The band of the bend of GaH bonded to three N (9 modes per cell) on GaN(0001), with H on three in four of the top Ga atoms (A$_{cell}$ = 1.0 nm²) was studied in DFT-PBEsol (remark: the slab has an unscreened polarization field), where its intensity-weighted mean harmonic frequency equals 526 cm^-1. a neutral Nb atom interacting with a neutral Pd atom in vacuum (lowest state found, referenced to the free atoms) was studied in scalar-relativistic PBE0 (remark: not checked against measurements), where its pair interaction energy at an interatomic distance of 0.3 Å equals 11094.4 eV, its pair interaction energy at an interatomic distance of 0.35 Å equals 7605.9 eV, its pair interaction energy at an interatomic distance of 0.4 Å equals 5302.1 eV, its pair interaction energy at an interatomic distance of 0.45 Å equals 3737.0 eV, its pair interaction energy at an interatomic distance of 0.5 Å equals 2721.7 eV and its pair interaction energy at an interatomic distance of 0.6 Å equals 1551.6 eV. the reaction Al(Cp)* → Al* + (Cp)* on Al-terminated RuAl(100) was studied in harmonic transition-state theory on r2SCAN+rVV10//rev-vdW-DF2 (remark: the same calculation in rev-vdW-DF2 missed its lab check on barriers; DFT didn't follow the whole path), where its log10(k$_{f}$/s⁻¹) at 200 °C equals 8.3, its log10(k$_{f}$/s⁻¹) at 300 °C equals 8.9, its log10(k$_{f}$/s⁻¹) at 400 °C equals 9.4, its common logarithm of the rate constant of the back reaction in s⁻¹ per site, at 300 °C and unit coverages equals 7.7 and its log10 of the reaction probability per gas-surface collision at 300 °C equals 0.0. gaseous Ge(O)Me (name: methyloxogermanium) was studied in binary-encounter-Bethe (BEB) theory on Hartree-Fock orbitals with an ωB97M-V threshold (remark: not checked against measurements; its ionization threshold is unsure), where its total electron ionization cross section at 10 eV equals 0.172 Å², its total electron ionization cross section at 12 eV equals 0.580 Å², its total electron ionization cross section at 15 eV equals 1.25 Å², its total electron ionization cross section at 20 eV equals 2.84 Å², its total electron ionization cross section at 30 eV equals 5.17 Å² and its total electron ionization cross section at 50 eV equals 7.03 Å². Within r2SCAN+rVV10 with HSE06 band edges, Al in an interstitial position in wurtzite cadmium sulphide (P6$_{3}$mc, hexagonal) (at the chemical-potential limit giving the lowest formation energy, Δμ(Al) = -0.9 eV (elemental reference)) (remark: a lower state may be missing; the guest may have taken a host atom's site; an unsure finite-size correction; not checked against measurements) is found to have a formation energy at the VBM for charge state +3 of -2.37 eV and a defect formation energy E^f for a mid-gap Fermi level of 0.97 eV. Within DFT-r2SCAN, an O atom (bonded to 1 Ga and 2 Zn; 2.77 Å from the defect) at an O vacancy (charge 0; the missing O was bonded to 1 In and 3 Zn; nearest metals Zn at 1.7 Å, Zn at 1.9 Å, In at 2.0 Å, Zn at 2.5 Å and Ga at 3.5 Å) in amorphous InGaZnO4 (remark: not checked against measurements; a learned potential made the glass; it may ionize in a larger cell; with the core hole its sign may differ) is found to have an O 1s binding energy shift in the initial-state approximation, relative to the O mean in the pristine film of -0.47 eV and an initial-state O 1s core-level binding energy shift relative to the same atom in the defect-free structure of 0.25 eV. Within DFT-HSE06, the H-O pair (H$_\text{i}$–O$_\text{i}$) in zinc-blende Si$_{0.5}$Ge$_{0.5}$ (an ordered alloy, charge 0, spin 1/2, about Cs symmetry, nucleus: Ge with 4 Si at 2.40 Å, 3.85 Å from the atom with the most spin) (remark: this charge is never the stable one) is found to have a Voronoi spin population of the atom of 0.048 electrons, an integrated s spin density inside the atomic PAW sphere of 0.006 electrons, a local p-channel spin population (PAW-sphere projection) of 0.021 electrons and an integrated d spin density inside the atomic PAW sphere of 0.002 electrons. A surface Ga atom (bonded to 3 As, and to Cl of the adsorbate; 0.2 Å below the adsorbate-free surface's top heavy atom) beside reacted SiCl4 (split into Cl3Si (on As) and Cl (on Ga)) on clean GaAs(110) slab (θ = 0.74 nm⁻²) was studied in r2SCAN ΔSCF on r2SCAN+rVV10 geometries (remark: its lab check passed, but had no case like this; other products may be lower), where its XPS chemical shift of Ga 2p3/2 from the substrate component equals 0.18 eV, its Ga 2p3/2 initial-state shift vs. the substrate line equals -0.19 eV and its final-state (screening) contribution to the Ga 2p3/2 binding energy shift from the substrate line equals 0.37 eV. the gas-phase dissociative ionization e⁻ + B(OMe)2 → B(OMe) + OCH3⁺ (rearranged) + 2 e⁻ was studied in CCSD(T)//ωB97X-D3(BJ) (remark: not checked against measurements), where its thermodynamic threshold (T = 0 K) equals 10.70 eV. Within DFT-HSE06, Ta replacing Hf in m-hafnia (global-minimum configuration found for each charge state) (remark: the supercell may bias an open shell's anisotropy; not checked against measurements) is found to have a lowest principal elastic dipole moment at charge 0 (positive sign: defect expands the lattice) of -5.1 eV, a P$_{2}$ (q = 0), elastic dipole tensor eigenvalue with P$_{1}$ ≤ P$_{2}$ ≤ P$_{3}$ (positive for expansion) of -2.3 eV and a highest principal component of the elastic dipole tensor, P$_{max}$ (charge state 0, positive for expansion of the host) of -0.4 eV. Within vdW-DF2, H$_{2}$ on H-precovered Ru(0001) at one monolayer, H in fcc hollows (associative (non-dissociative) adsorption at 0.99 nm⁻²) (remark: not checked against measurements) is found to have an adsorption energy E$_{ads}$ (negative = exothermic) of -0.05 eV. an isolated pair of neutral Y and Au atoms (lowest electronic state found, relative to the separate atoms) was studied in scalar-relativistic Hartree-Fock (remark: not checked against measurements), where its pair interaction energy at an interatomic distance of 0.35 Å equals 10420.7 eV, its pair interaction energy at an interatomic distance of 0.4 Å equals 7180.6 eV, its pair interaction energy at an interatomic distance of 0.45 Å equals 5035.4 eV, its pair interaction energy at an interatomic distance of 0.5 Å equals 3572.1 eV, its pair interaction energy at an interatomic distance of 0.6 Å equals 1932.0 eV and its pair interaction energy at an interatomic distance of 0.7 Å equals 1126.9 eV.